{"compound": "Hf4CN3", "space_group": "No. 12", "system": "C2/m-ordered, unlike-pair fraction 38%", "method": "AM05", "density of states within about 0.4 eV of the Fermi level [states/eV per atom]": 0.252}
{"compound": "Hf4Zr2C3N3", "space_group": "No. 8", "system": "-1.2% biaxial strain parallel to (010)", "method": "DFT (PBE)", "density of states within about 0.4 eV of the Fermi level [states/eV per atom]": 0.231, "energy relative to the unstrained cell [meV/atom]": 5.950, "mean in-plane stress, positive in tension [GPa]": -6.598}
{"compound": "Ag5InAsO6", "space_group": "No. 149", "system": "+1% biaxial strain parallel to (0001)", "method": "DFT (PBEsol)", "density of states within about 0.4 eV of the Fermi level [states/eV per atom]": 0.135, "energy relative to the unstrained cell [meV/atom]": 1.674, "mean in-plane stress, positive in tension [GPa]": 2.152}
{"compound": "monoclinic Nb6C5", "space_group": "C2/m", "method": "RPBE", "density of states within about 0.4 eV of the Fermi level [states/eV per atom]": 0.338}
{"compound": "molybdenum platinum nickel silicide Mo2Pt4NiSi5", "space_group": "No. 6", "system": "-2% [001] uniaxial strain", "method": "DFT-LDA", "density of states within about 0.4 eV of the Fermi level [states/eV per atom]": 0.477}
{"compound": "Fe2PBr", "space_group": "No. 99", "system": "antiferromagnetic order between adjacent (001) planes", "method": "DFT-LDA", "density of states within about 0.4 eV of the Fermi level [states/eV per atom]": 0.696, "largest spin moment on one atom [μB]": 2.411}
{"compound": "intermetallic Fe8Co7Ni", "space_group": "No. 123", "method": "WC", "density of states within about 0.4 eV of the Fermi level [states/eV per atom]": 0.832, "spin polarisation near the Fermi level [%]": -61.95, "largest spin moment on one atom [μB]": 2.776}
{"compound": "lead zirconium chloride PbZrCl6", "space_group": "No. 51", "method": "optB88-vdW", "remark": "doubtful", "density of states within about 0.4 eV of the Fermi level [states/eV per atom]": 0.335}
{"compound": "tantalum niobium nitride Ta2NbN3", "space_group": "No. 26", "method": "DFT (PBEsol)", "density of states within about 0.4 eV of the Fermi level [states/eV per atom]": 0.124}
{"compound": "HfMo2TiO8", "space_group": "P2/m", "system": "+0.5% uniaxial strain along [001]", "method": "r2SCAN meta-GGA", "density of states within about 0.4 eV of the Fermi level [states/eV per atom]": 0.303, "spin polarisation near the Fermi level [%]": 99.37, "largest spin moment on one atom [μB]": 1.050, "energy relative to the unstrained cell [meV/atom]": 0.125, "uniaxial stress, positive in tension [GPa]": 0.706}
{"compound": "ordered Hf0.125Zr0.875N", "space_group": "No. 12", "system": "-0.75% biaxial strain parallel to (001)", "method": "DFT (PBE)", "density of states within about 0.4 eV of the Fermi level [states/eV per atom]": 0.308}
{"compound": "tantalum molybdenum nitride Ta5MoN6", "space_group": "No. 187", "system": "+2.4% equibiaxial strain in (0001), other strain components zero", "method": "DFT (PBEsol)", "density of states within about 0.4 eV of the Fermi level [states/eV per atom]": 0.170, "energy relative to the unstrained cell [meV/atom]": 30.96, "mean in-plane stress, positive in tension [GPa]": 18.74}